Relaxed structures from a DFT study of In on Si's site at the Si core of the Frank partial of vacancy type in SiC (P63mc)

They can include metastable forms and reference structures, such as a clean host or a free molecule. Learned potentials proposed many of the starting structures, and made any amorphous part.

The defect in the dipole's cell (C360InSi359, charge -1), relaxed in r2SCAN:
720
Lattice="15.9459 -19.0004 0.0069 16.0182 19.0004 0.1043 0 0 12.3107" pbc="T T T"
C 14.189 -6.488 0.05
Si 15.976 -5.932 0.067
Si 21.187 -5.883 0.066
C 16.029 -4.061 0.105
C 21.256 -4.003 0.096
C 10.709 -3.707 0.068
Si 17.797 -3.441 0.111
Si 12.55 -3.337 0.104
Si 21.363 -0.903 0.147
C 8.99 2.861 0.12
Si 21.247 3.994 0.146
C 10.69 5.6 0.117
Si 7.118 5.745 0.067
C 16.012 5.928 0.123
C 21.275 5.856 0.106
Si 12.462 6.368 0.12
Si 17.771 6.572 0.115
C 7.125 7.649 0.065
C 12.478 8.24 0.098
C 17.771 8.464 0.091
Si 10.668 8.67 0.09
Si 15.993 9.077 0.091
C 10.685 10.535 0.069
C 17.875 -1.566 0.151
C 12.693 -1.512 0.187
Si 10.982 -0.872 0.236
Si 16.136 -0.937 0.162
C 16.126 0.928 0.193
Si 14.391 1.547 0.208
Si 19.538 1.555 0.223
C 14.295 3.406 0.162
C 19.49 3.426 0.157
Si 10.735 3.743 0.155
Si 16.033 4.055 0.153
C 11.044 0.916 0.295
C 21.271 0.927 0.304
Si 9.224 1.022 0.398
Si 6.355 0.231 1.223
C 4.492 -0.358 1.344
C 25.249 0.493 1.344
C 7.999 -3.316 1.406
C 2.63 -2.902 1.443
Si 4.457 -2.305 1.417
Si 0.786 0.322 1.423
C 16.781 -16.755 1.468
C 18.615 -14.205 1.519
C 13.232 -14.035 1.5
Si 15.03 -13.488 1.512
Si 20.404 -13.522 1.547
C 15.04 -11.57 1.542
C 9.73 -11.095 1.518
Si 13.285 -10.821 1.536
C 7.945 -8.384 1.501
Si 11.513 -8.146 1.538
C 6.166 -5.672 1.476
Si 7.97 -5.222 1.462
Si 24.235 -1.089 1.539
C 30.891 -0.307 1.536
Si 27.177 0.534 1.478
C 6.348 2.282 1.479
Si 2.662 2.875 1.468
C 20.397 -11.598 1.574
Si 18.607 -10.998 1.562
C 18.592 -9.1 1.581
C 13.263 -8.929 1.555
C 23.917 -8.727 1.601
Si 16.826 -8.458 1.577
Si 22.073 -8.34 1.597
C 16.831 -6.569 1.604
C 21.86 -6.539 1.612
C 11.517 -6.264 1.556
Si 18.601 -5.945 1.614
Si 13.337 -5.832 1.592
In 23.824 -5.755 1.599
C 18.647 -4.068 1.642
C 13.397 -3.983 1.638
C 23.855 -3.677 1.597
Si 15.184 -3.42 1.65
Si 20.404 -3.408 1.641
Si 9.818 -3.011 1.61
Si 25.537 -2.928 1.594
C 29.113 -2.935 1.566
C 27.364 2.527 1.562
Si 29.185 3.028 1.574
Si 8.038 3.305 1.632
Si 23.877 3.804 1.577
C 8.028 5.212 1.618
C 23.932 5.652 1.588
Si 25.753 6.007 1.601
Si 9.775 6.095 1.647
Si 20.415 6.511 1.643
C 9.795 7.975 1.629
Si 7.98 8.388 1.606
C 15.129 8.419 1.635
C 20.419 8.393 1.621
Si 23.994 8.726 1.608
Si 13.333 8.937 1.632
Si 18.656 9.078 1.625
C 13.328 10.836 1.608
C 18.644 10.977 1.606
Si 11.514 11.287 1.602
Si 22.203 11.418 1.602
Si 16.86 11.633 1.604
C 11.498 13.206 1.589
C 16.847 13.555 1.582
Si 13.215 14.081 1.581
Si 18.64 14.174 1.575
Si 14.971 16.752 1.553
C 15.279 -1.555 1.698
C 20.498 -1.541 1.683
Si 13.553 -0.917 1.724
Si 18.738 -0.939 1.693
Si 16.959 1.56 1.732
C 11.681 3.317 1.706
C 16.895 3.438 1.696
C 22.09 3.368 1.689
Si 13.412 3.985 1.697
Si 18.64 4.058 1.691
C 13.375 5.833 1.663
C 18.641 5.934 1.658
Si 15.127 6.534 1.659
C 9.951 -1.181 1.804
C 13.57 0.924 1.757
C 18.694 0.929 1.751
Si 11.83 1.504 1.808
Si 22.164 1.521 1.882
C 8.765 -0.07 2.046
C 7.283 -0.559 2.61
Si 24.471 1.281 2.834
Si 7.181 -2.509 2.899
Si 3.565 0.304 2.916
C 14.039 -16.691 3.003
Si 15.871 -16.099 3.012
C 15.911 -14.174 3.046
Si 12.38 -13.296 3.043
Si 8.847 -7.847 3.04
C 8.832 -5.947 3.018
Si 5.314 -4.946 3.007
C 5.347 -3.003 2.966
C 1.718 -0.325 2.952
C 28.059 -0.267 3.04
C 3.585 2.235 2.998
Si 5.404 2.906 3.026
Si 17.711 -13.558 3.062
C 17.714 -11.64 3.094
C 12.382 -11.382 3.07
Si 15.941 -10.97 3.087
Si 21.259 -10.898 3.129
Si 10.637 -10.567 3.06
C 15.931 -9.075 3.109
C 21.236 -9.026 3.145
C 10.599 -8.675 3.071
Si 14.175 -8.366 3.101
Si 19.464 -8.439 3.134
C 14.189 -6.488 3.129
Si 15.976 -5.932 3.148
Si 10.66 -5.57 3.095
C 10.71 -3.707 3.145
Si 22.993 -3.282 3.136
C 26.507 -3.341 3.136
Si 28.161 -2.34 3.105
C 23.156 -1.37 3.129
Si 29.956 0.355 3.071
C 24.695 3.101 3.097
Si 26.541 3.327 3.111
C 5.382 4.866 3.08
C 26.6 5.251 3.135
Si 7.118 5.745 3.143
Si 23.074 6.333 3.139
C 7.126 7.649 3.142
C 23.077 8.208 3.145
C 10.686 10.535 3.139
C 21.305 10.849 3.143
C 15.979 10.98 3.147
Si 14.178 11.55 3.143
Si 19.54 11.587 3.141
C 14.156 13.492 3.123
C 19.531 13.507 3.119
Si 15.931 14.186 3.117
C 15.906 16.117 3.095
Si 17.728 16.75 3.083
Si 24.824 -8.044 3.173
C 19.43 -6.553 3.177
Si 21.186 -5.883 3.162
Si 26.545 -5.284 3.165
C 16.029 -4.061 3.183
C 21.255 -4.003 3.17
Si 17.797 -3.441 3.187
Si 12.55 -3.337 3.182
C 17.876 -1.566 3.227
Si 16.137 -0.937 3.239
Si 21.361 -0.901 3.232
C 8.989 2.861 3.197
C 14.295 3.406 3.242
C 19.49 3.427 3.234
Si 10.735 3.743 3.232
Si 21.247 3.993 3.224
Si 16.033 4.055 3.232
C 10.69 5.6 3.194
C 16.012 5.928 3.202
C 21.275 5.855 3.184
Si 12.462 6.368 3.197
Si 17.771 6.572 3.194
C 12.478 8.24 3.175
C 17.771 8.464 3.169
Si 10.668 8.67 3.162
Si 21.322 8.958 3.156
Si 15.993 9.077 3.169
C 24.935 -6.225 3.337
C 12.693 -1.512 3.265
Si 10.982 -0.872 3.314
C 16.126 0.928 3.272
Si 14.391 1.547 3.286
Si 19.535 1.556 3.299
C 11.044 0.916 3.373
C 21.266 0.929 3.38
Si 9.224 1.022 3.476
Si 6.355 0.231 4.301
C 4.493 -0.358 4.421
C 25.266 0.471 4.426
C 16.781 -16.755 4.546
Si 7.97 -5.222 4.539
C 7.999 -3.316 4.483
C 2.63 -2.901 4.521
Si 4.457 -2.305 4.494
Si 0.787 0.323 4.501
Si 2.662 2.875 4.546
C 18.614 -14.205 4.597
C 13.232 -14.036 4.577
Si 15.03 -13.488 4.59
Si 20.404 -13.524 4.627
C 15.039 -11.571 4.62
C 9.73 -11.095 4.595
Si 18.604 -11.001 4.642
Si 13.284 -10.822 4.614
C 13.262 -8.93 4.633
C 7.945 -8.384 4.578
Si 11.512 -8.146 4.616
C 11.516 -6.264 4.634
C 6.166 -5.672 4.553
C 29.121 -2.934 4.648
Si 24.231 -1.091 4.621
C 30.893 -0.306 4.614
Si 27.187 0.533 4.557
C 6.349 2.282 4.556
C 27.366 2.526 4.64
Si 14.975 16.754 4.633
C 20.395 -11.602 4.657
C 18.588 -9.104 4.664
C 23.923 -8.763 4.689
Si 16.823 -8.459 4.658
Si 22.118 -8.312 4.672
C 16.822 -6.57 4.691
C 22.116 -6.442 4.685
Si 18.585 -5.939 4.704
Si 13.336 -5.832 4.67
Si 23.882 -5.709 4.71
C 18.642 -4.064 4.723
C 13.397 -3.983 4.716
C 23.841 -3.881 4.676
Si 15.183 -3.419 4.728
Si 20.399 -3.407 4.716
Si 9.818 -3.011 4.687
Si 25.497 -2.974 4.668
Si 29.186 3.027 4.652
Si 8.039 3.306 4.71
Si 23.876 3.804 4.655
C 8.029 5.214 4.696
C 23.931 5.652 4.667
C 13.374 5.836 4.743
C 18.641 5.933 4.737
Si 25.753 6.006 4.678
Si 9.778 6.095 4.725
Si 15.127 6.534 4.737
Si 20.415 6.51 4.721
C 9.799 7.975 4.706
Si 7.98 8.368 4.686
C 15.127 8.42 4.713
C 20.419 8.393 4.699
Si 23.994 8.726 4.686
Si 13.332 8.938 4.708
Si 18.656 9.078 4.703
C 13.327 10.836 4.687
C 18.645 10.977 4.684
Si 11.516 11.299 4.677
Si 22.203 11.418 4.679
Si 16.861 11.633 4.682
C 11.541 13.218 4.687
C 16.847 13.555 4.66
Si 13.237 14.086 4.668
Si 18.641 14.174 4.653
C 15.279 -1.555 4.776
C 20.492 -1.542 4.761
Si 13.552 -0.917 4.802
Si 18.734 -0.938 4.772
C 13.569 0.925 4.835
C 18.695 0.929 4.829
Si 16.959 1.561 4.81
C 11.68 3.318 4.784
C 16.896 3.438 4.774
C 22.091 3.364 4.768
Si 13.411 3.987 4.776
Si 18.641 4.057 4.769
C 9.951 -1.181 4.882
Si 11.83 1.504 4.886
Si 22.167 1.516 4.955
C 8.765 -0.07 5.123
C 7.283 -0.559 5.688
Si 24.48 1.278 5.909
C 5.347 -3.002 6.044
Si 7.181 -2.509 5.977
C 1.719 -0.325 6.03
Si 3.565 0.305 5.994
C 14.039 -16.691 6.081
Si 15.871 -16.099 6.09
C 15.911 -14.174 6.124
Si 17.71 -13.559 6.14
Si 12.38 -13.296 6.121
C 12.381 -11.383 6.148
Si 10.636 -10.567 6.137
C 10.598 -8.675 6.148
Si 8.846 -7.847 6.117
C 8.831 -5.947 6.096
Si 5.315 -4.946 6.084
C 28.062 -0.268 6.118
Si 29.958 0.354 6.15
C 3.585 2.235 6.076
Si 5.404 2.905 6.104
C 17.712 -11.642 6.172
Si 15.939 -10.971 6.165
Si 21.262 -10.888 6.2
C 15.928 -9.077 6.188
C 21.248 -9.001 6.209
Si 14.174 -8.366 6.18
Si 19.47 -8.437 6.205
Si 24.795 -8.034 6.222
C 14.185 -6.488 6.209
C 19.473 -6.549 6.229
C 24.8 -6.164 6.248
Si 15.971 -5.93 6.228
Si 21.234 -5.869 6.227
Si 10.659 -5.57 6.172
Si 26.529 -5.27 6.214
C 21.251 -3.999 6.249
C 10.709 -3.707 6.222
Si 22.991 -3.311 6.211
C 26.495 -3.336 6.206
Si 28.16 -2.338 6.178
C 23.156 -1.413 6.191
C 24.696 3.098 6.173
Si 26.542 3.327 6.188
C 5.382 4.864 6.158
C 26.6 5.25 6.213
Si 7.117 5.743 6.223
Si 23.074 6.333 6.217
C 7.124 7.646 6.222
C 23.077 8.208 6.223
C 17.771 8.463 6.247
Si 10.658 8.683 6.241
Si 21.322 8.958 6.234
Si 15.993 9.077 6.247
C 10.663 10.565 6.22
C 21.306 10.849 6.221
C 15.98 10.98 6.225
Si 14.18 11.551 6.221
Si 19.541 11.588 6.219
C 14.168 13.493 6.206
C 19.533 13.508 6.196
Si 15.939 14.187 6.198
C 15.909 16.117 6.174
Si 17.73 16.75 6.161
C 16.027 -4.059 6.262
Si 17.794 -3.437 6.266
Si 12.549 -3.336 6.259
C 17.873 -1.564 6.306
C 12.692 -1.512 6.342
Si 16.134 -0.936 6.317
Si 21.361 -0.912 6.306
C 16.126 0.929 6.35
C 8.99 2.861 6.275
C 14.295 3.407 6.319
C 19.492 3.424 6.312
Si 10.735 3.744 6.31
Si 21.248 3.992 6.302
Si 16.033 4.055 6.309
C 10.689 5.601 6.273
C 16.011 5.929 6.28
C 21.275 5.854 6.262
Si 12.458 6.374 6.275
Si 17.771 6.571 6.272
C 12.469 8.251 6.252
Si 10.982 -0.872 6.392
Si 14.391 1.548 6.364
Si 19.541 1.552 6.377
C 11.044 0.916 6.45
C 21.277 0.919 6.458
Si 9.224 1.023 6.553
Si 6.355 0.231 7.378
C 4.493 -0.357 7.499
C 25.259 0.464 7.502
C 16.781 -16.754 7.623
C 6.166 -5.672 7.631
Si 7.97 -5.222 7.617
C 7.999 -3.316 7.561
C 2.632 -2.901 7.598
Si 4.458 -2.305 7.572
Si 0.787 0.323 7.579
Si 27.185 0.531 7.634
C 6.349 2.281 7.634
Si 2.663 2.876 7.623
C 18.615 -14.204 7.674
C 13.23 -14.037 7.655
Si 15.029 -13.489 7.667
Si 20.405 -13.522 7.703
C 15.037 -11.572 7.698
C 20.397 -11.594 7.729
C 9.73 -11.095 7.673
Si 18.605 -10.999 7.717
Si 13.283 -10.822 7.691
C 18.592 -9.1 7.736
C 13.26 -8.931 7.71
Si 16.826 -8.458 7.732
C 7.945 -8.384 7.656
Si 11.511 -8.146 7.694
C 11.513 -6.264 7.712
Si 13.332 -5.831 7.747
Si 25.498 -2.977 7.747
C 29.115 -2.935 7.721
Si 24.228 -1.103 7.695
C 30.893 -0.306 7.691
C 27.364 2.523 7.717
Si 29.185 3.026 7.729
Si 23.876 3.803 7.732
C 23.931 5.651 7.743
C 11.508 13.215 7.744
C 16.854 13.555 7.738
Si 13.227 14.085 7.736
Si 18.645 14.174 7.731
Si 14.974 16.753 7.709
C 23.922 -8.751 7.756
Si 22.116 -8.306 7.751
C 16.837 -6.569 7.759
C 22.112 -6.438 7.766
Si 18.607 -5.939 7.77
Si 23.863 -5.703 7.756
C 18.644 -4.064 7.798
C 13.395 -3.983 7.794
C 23.839 -3.881 7.752
Si 15.181 -3.418 7.805
Si 20.397 -3.406 7.797
Si 9.817 -3.011 7.765
C 20.491 -1.543 7.839
Si 18.734 -0.937 7.849
Si 8.039 3.305 7.787
C 22.091 3.363 7.845
Si 18.642 4.056 7.846
C 8.029 5.213 7.774
C 13.372 5.839 7.819
C 18.641 5.932 7.814
Si 25.753 6.006 7.756
Si 9.777 6.097 7.802
Si 15.126 6.536 7.814
Si 20.415 6.51 7.798
C 9.797 7.979 7.784
Si 7.98 8.373 7.761
C 15.125 8.421 7.79
C 20.419 8.393 7.777
Si 23.994 8.726 7.763
Si 13.329 8.941 7.787
Si 18.657 9.078 7.781
C 13.323 10.84 7.763
C 18.646 10.976 7.761
Si 11.511 11.301 7.757
Si 22.203 11.418 7.757
Si 16.863 11.633 7.759
C 15.277 -1.554 7.854
Si 13.551 -0.916 7.88
C 13.569 0.925 7.913
C 18.697 0.929 7.907
Si 16.961 1.561 7.888
C 11.68 3.318 7.861
C 16.896 3.438 7.851
Si 13.411 3.988 7.853
C 9.951 -1.181 7.96
Si 11.829 1.505 7.964
Si 22.169 1.516 8.036
C 8.765 -0.07 8.201
C 7.283 -0.559 8.766
Si 24.479 1.278 8.987
C 5.347 -3.002 9.122
Si 7.181 -2.509 9.055
C 1.719 -0.325 9.108
Si 3.565 0.305 9.072
C 14.039 -16.692 9.159
Si 15.871 -16.099 9.168
C 15.911 -14.174 9.201
Si 17.71 -13.559 9.217
Si 12.38 -13.296 9.199
C 17.712 -11.642 9.247
C 12.381 -11.383 9.226
Si 15.939 -10.971 9.241
Si 10.636 -10.567 9.215
C 10.598 -8.675 9.226
Si 8.846 -7.847 9.195
C 8.831 -5.947 9.174
Si 5.315 -4.946 9.163
C 28.06 -0.268 9.195
Si 29.958 0.354 9.227
C 3.585 2.235 9.154
Si 5.404 2.905 9.181
C 24.696 3.099 9.249
C 5.382 4.864 9.234
C 15.909 16.117 9.25
Si 17.73 16.75 9.238
Si 21.262 -10.888 9.276
C 15.928 -9.077 9.262
C 21.248 -9.001 9.284
Si 14.174 -8.366 9.255
Si 19.47 -8.437 9.281
Si 24.795 -8.034 9.293
C 14.186 -6.488 9.28
C 19.473 -6.549 9.303
C 24.8 -6.164 9.261
Si 15.971 -5.93 9.297
Si 21.235 -5.869 9.312
Si 10.659 -5.57 9.251
Si 26.529 -5.27 9.287
C 16.027 -4.059 9.337
C 21.251 -3.999 9.328
C 10.709 -3.707 9.301
Si 17.794 -3.437 9.343
Si 12.549 -3.336 9.337
Si 22.991 -3.311 9.292
C 26.496 -3.337 9.282
Si 28.159 -2.338 9.255
C 23.156 -1.412 9.263
Si 26.542 3.327 9.267
C 26.6 5.251 9.291
C 10.689 5.601 9.349
Si 7.117 5.743 9.299
C 21.275 5.855 9.339
Si 23.074 6.333 9.294
Si 17.771 6.571 9.348
C 7.124 7.646 9.296
C 23.077 8.208 9.3
C 12.469 8.252 9.331
C 17.771 8.463 9.324
Si 10.658 8.684 9.322
Si 21.322 8.959 9.311
Si 15.993 9.077 9.324
C 10.663 10.565 9.3
C 21.306 10.849 9.299
C 15.98 10.98 9.301
Si 14.179 11.551 9.297
Si 19.541 11.588 9.296
C 14.168 13.493 9.272
C 19.533 13.508 9.275
Si 15.939 14.187 9.27
C 17.873 -1.563 9.383
C 12.692 -1.512 9.42
Si 16.134 -0.936 9.394
Si 21.361 -0.912 9.384
C 16.126 0.929 9.427
Si 14.391 1.548 9.441
C 8.989 2.861 9.353
C 14.295 3.407 9.396
C 19.492 3.424 9.39
Si 10.735 3.744 9.387
Si 21.248 3.993 9.38
Si 16.033 4.055 9.386
C 16.012 5.928 9.356
Si 12.458 6.374 9.353
Si 10.981 -0.872 9.47
C 11.044 0.916 9.528
C 21.278 0.92 9.538
Si 19.541 1.552 9.456
Si 9.224 1.023 9.631
Si 6.355 0.231 10.456
C 7.999 -3.316 10.639
Si 4.457 -2.305 10.65
C 4.493 -0.358 10.577
C 25.259 0.472 10.577
C 16.781 -16.755 10.701
C 13.231 -14.036 10.733
Si 15.03 -13.489 10.745
C 7.945 -8.384 10.734
C 6.166 -5.672 10.709
Si 7.97 -5.222 10.695
C 2.63 -2.901 10.676
Si 0.787 0.323 10.657
Si 27.183 0.533 10.711
C 6.349 2.282 10.712
Si 2.662 2.875 10.701
C 18.614 -14.205 10.752
Si 20.404 -13.524 10.778
C 15.039 -11.571 10.775
C 20.395 -11.601 10.802
C 9.73 -11.095 10.751
Si 18.604 -11.001 10.792
Si 13.285 -10.822 10.769
C 18.588 -9.104 10.809
C 13.262 -8.93 10.787
C 23.922 -8.763 10.824
Si 16.823 -8.459 10.807
Si 22.118 -8.312 10.832
Si 11.512 -8.146 10.771
C 16.822 -6.57 10.828
C 22.117 -6.442 10.846
C 11.516 -6.264 10.789
Si 18.585 -5.939 10.835
Si 13.336 -5.832 10.824
Si 23.883 -5.709 10.801
C 23.841 -3.881 10.828
Si 9.817 -3.011 10.843
Si 25.498 -2.975 10.826
C 29.12 -2.933 10.795
Si 24.231 -1.094 10.768
C 30.893 -0.306 10.769
C 27.365 2.526 10.795
Si 29.185 3.027 10.807
Si 23.876 3.806 10.809
C 23.931 5.654 10.82
Si 25.753 6.007 10.834
Si 7.98 8.369 10.836
Si 23.994 8.726 10.841
C 13.327 10.836 10.839
C 18.645 10.977 10.839
Si 11.516 11.3 10.837
Si 22.203 11.418 10.835
Si 16.861 11.633 10.836
C 11.541 13.218 10.801
C 16.847 13.555 10.816
Si 13.237 14.086 10.803
Si 18.641 14.174 10.809
Si 14.974 16.754 10.785
C 18.642 -4.064 10.873
C 13.397 -3.983 10.871
Si 15.183 -3.419 10.883
Si 20.399 -3.407 10.879
C 15.278 -1.555 10.931
C 20.491 -1.543 10.916
Si 18.734 -0.938 10.927
Si 8.038 3.306 10.865
C 11.68 3.318 10.939
C 16.896 3.438 10.929
C 22.09 3.367 10.922
Si 13.411 3.987 10.929
Si 18.641 4.057 10.924
C 8.029 5.214 10.851
C 13.374 5.836 10.895
C 18.641 5.933 10.891
Si 9.778 6.095 10.88
Si 15.126 6.534 10.891
Si 20.415 6.511 10.876
C 9.799 7.975 10.862
C 15.127 8.42 10.867
C 20.419 8.393 10.854
Si 13.331 8.939 10.865
Si 18.656 9.078 10.858
C 9.951 -1.181 11.038
Si 13.552 -0.917 10.957
C 13.569 0.924 10.99
C 18.696 0.928 10.984
Si 11.83 1.504 11.041
Si 16.96 1.561 10.965
Si 22.169 1.521 11.117
C 8.765 -0.07 11.279
C 7.282 -0.559 11.843
Si 7.181 -2.509 12.133
Si 3.565 0.304 12.149
Si 24.473 1.286 12.064
C 14.039 -16.691 12.237
Si 15.871 -16.099 12.246
C 24.936 -6.225 12.172
Si 5.314 -4.946 12.24
C 5.347 -3.003 12.2
C 1.718 -0.325 12.186
C 3.585 2.235 12.231
C 15.911 -14.174 12.279
Si 17.711 -13.558 12.295
Si 12.381 -13.295 12.277
C 17.714 -11.64 12.326
C 12.383 -11.381 12.303
Si 15.941 -10.97 12.32
Si 21.258 -10.898 12.348
Si 10.637 -10.567 12.293
C 15.931 -9.075 12.341
C 21.236 -9.025 12.348
C 10.599 -8.675 12.304
Si 14.175 -8.366 12.334
Si 24.824 -8.044 12.342
Si 8.847 -7.847 12.273
C 8.832 -5.947 12.251
Si 10.66 -5.57 12.328
Si 26.546 -5.284 12.337
Si 28.16 -2.34 12.328
C 23.159 -1.374 12.324
C 28.057 -0.268 12.272
Si 29.956 0.354 12.305
Si 5.404 2.906 12.259
C 24.697 3.106 12.324
Si 26.542 3.329 12.344
C 5.382 4.866 12.312
C 15.906 16.117 12.328
Si 17.728 16.75 12.316
Si 19.463 -8.439 12.352
C 19.43 -6.553 12.356
Si 22.994 -3.283 12.368
C 26.506 -3.34 12.354
C 26.601 5.253 12.368
Si 23.074 6.333 12.372
C 23.077 8.208 12.378
Si 21.322 8.958 12.389
C 21.305 10.849 12.376
C 15.979 10.98 12.379
Si 14.178 11.55 12.375
Si 19.54 11.587 12.374
C 14.156 13.492 12.355
C 19.531 13.507 12.352
Si 15.931 14.186 12.351
